First-principles data

Formula & Space group & Theory & Remark & Mixing enthalpy with respect to Pbcn GeO$_2$ and Pbcn TiO$_2$ [meV per atom] \\
\hline
Ti$_3$GeO$_8$ & No. 3 & GGA-PBE & doubtful: it includes the strain energy of another functional's geometry & 5.741 \\